| formula | space group | system | functional | remark | result |
|---|---|---|---|---|---|
| Ba2LaPdO6 | Fm-3m | - | r2SCAN+rVV10 | - | heat of formation -2.36 eV per atom |
| Mg4TaVAs6 | Cm | - | r2SCAN | - | lowest zone-center optical phonon frequency (negative if imaginary) 45.95 1/cm |
| Ba3Mg3AsN2H3 | R3 | - | PBEsol | - | bulk modulus K 44 GPa |
| BeTe | F-43m | -1.5% uniaxial strain along [001] | MACE-MPA-0 (machine-learned potential) | - | average volume per atom 23.1 Å³/atom |
| MgLa2SiO6 | I4/m | +2.4% biaxial strain in the (001) plane | r2SCAN | - | lattice constant a 5.504 Å; c-axis length 7.531 Å; calculated density 6.205 g/cm^3; average nearest-neighbor distance ⟨d_NN⟩ 1.970 Å; shortest Si–neighbor distance in the first coordination shell 1.765 Å; longest Si bond length in the first coordination shell 1.831 Å |
| SrCdIn | C2/m | - | HSE06 | - | DOS within ~0.2 eV of E_F 0.361 states/eV per atom |
| Ti5Cu | Cmmm | - | r2SCAN | - | DOS within ~0.2 eV of E_F 1.366 states/eV per atom |
| NaBaSF | P4/nmm | - | PBEsol | - | theoretical minimum vertical band gap 3.261 eV |
| Al4P2AsSb | R3m | - | PET-OMAD-S (machine-learned potential) | - | heat of formation -0.38 eV per atom |
| PdO2F2 | P-1 | - | rVV10 | - | heat of formation -0.89 eV per atom |
| LiCuIn2Te2Se2 | Fmm2 | - | SCAN | doubtful: it includes the strain energy of another functional's geometry | alloy formation enthalpy from the I-42m parent compounds LiCuIn2Te4 and LiCuIn2Se4 15.91 meV per atom |
| TiNiSb | P4/nmm | - | r2SCAN | - | heat of formation -0.46 eV per atom |